DD-PBE0 on HSE06 geometries gives Mg on Hf's site next to S on O's site in monoclinic HfO2 [P21/c] (charge +1, spin 1/2, on the O site with 3 Hf at a mean 2.08 Å, about C1 symmetry, nucleus: O with 3 Hf at 2.07 to 2.13 Å and 1 S at 2.36 Å, 2.36 Å from the atom with the most spin) (remark: this charge is never the stable one) a ¹⁷O hyperfine coupling (Axx + Ayy + Azz)/3 of -15.6 MHz, a uniaxial hyperfine constant b of the oxygen-17 nucleus (A∥ = a + 2b) of -10.0 MHz, a ¹⁷O CQ of -1.35 MHz and an integrated spin magnetization in the atom's Voronoi volume of 0.059 electrons.